1. SnGe2O6 [C2]: rigid-ion Morse (force field) (remark: doubtful: the cell and its end members may not have kept one structure) enthalpy of mixing ΔH_mix from the R32 end members GeO2 and SnO2 -3.564 meV atom⁻¹